DFT results

r2SCAN+rVV10 run on monoclinic NbAs2(10-1)/cubic Xe(100) (remark: this method failed a lab check: work of separation) finished: work of separation = 0.169 J/m^2
r2SCAN+rVV10 run on Pm-3m LaSn3(110) on R3m BaTiO3(11-20) (remark: this method failed a lab check: work of separation) finished: work of separation = 1.25 J/m^2
r2SCAN+rVV10 run on Fm-3m PbSe(100) on P42/mnm ZnF2(100) finished: work of separation = 0.339 J/m^2, shortest nearest-neighbor distance across the interface = 2.70 Å, interface dipole potential = -1.16 eV
r2SCAN+rVV10 run on Tl(0001) on Ti-ended Ti3SiC2(0001) (312 MAX structure) finished: work of separation = 2.38 J/m^2, W_adh (upper limit 2 × metal surface energy) = 0.938 J/m^2, contact angle = 0 deg, interfacial distance = 2.48 Å
r2SCAN+rVV10 run on polar orthorhombic hafnia-structured HfO2(210) with an Ag(111) overlayer (remark: this method failed a lab check: a work of adhesion's change between two substrates) finished: work of separation = 0.880 J/m^2, W_adh (upper limit 2 × metal surface energy) = 0.882 J/m^2, contact angle = 107 deg
r2SCAN+rVV10 run on cubic InSb(110)/orthorhombic BaTiO3(010) finished: work of separation = 0.600 J/m^2, shortest nearest-neighbor distance across the interface = 2.14 Å, interface dipole potential = 0.651 eV
r2SCAN+rVV10 run on orthorhombic AlInN2(010) [wurtzite (10-10)]/cubic BaO(100), coincidence cell 2 finished: work of separation = 1.02 J/m^2, shortest nearest-neighbor distance across the interface = 2.17 Å, interface dipole potential = 2.44 eV
r2SCAN+rVV10 run on P42/mnm TaO2(100) on Fm-3m TiN(100) finished: work of separation = 2.08 J/m^2, shortest nearest-neighbor distance across the interface = 1.92 Å, work function of the film minus that of the substrate = 1.03 eV